Simulation summary

Task: estimate the r²SCAN+rVV10 result for Sn_6 on Ru(0001) with 1 ML of H in fcc hollows (remark: this method missed its lab check; reactions weren't searched for, so a lower one may exist).
Answer: energy difference E(surface bonds broken) − E(lowest intact form) -0.56 eV

Q: What does r²SCAN+rVV10 give for Nb cluster with 5 atoms on Al(111) (remark: this method missed its lab check; reactions weren't searched for, so a lower one may exist)?
A: The energy difference E(surface bonds broken) − E(lowest intact form) is -2.22 eV.